Al3PtTi2 [#65] by DFT (r2SCAN) -> volume per atom 15.3 Å³ per atom
Ga6P5Sb [#8] by MACE-MPA-0+D3(BJ) (machine-learned potential) -> volume per atom 21.2 Å³ per atom
S6Sn2Te [#162] by HSE06+D3 -> volume per atom 24.0 Å³ per atom
Ru2Sn3Zr3 [#189] by PET-OMat-S (machine-learned potential) -> volume per atom 20.3 Å³ per atom
AgSb [P21/m] by PET-OMat-S (machine-learned potential) (remark: doubtful) -> volume per atom 23.2 Å³ per atom
S2W3 [#139] by r2SCAN+rVV10 -> volume per atom 16.6 Å³ per atom
CaMgAg4Au [I-4m2] by hybrid DFT (HSE06) -> volume per atom 20.1 Å³ per atom
ZnAlInSiN4 [I-4] by SevenNet-0+D3(BJ) (machine-learned potential) -> volume per atom 11.6 Å³ per atom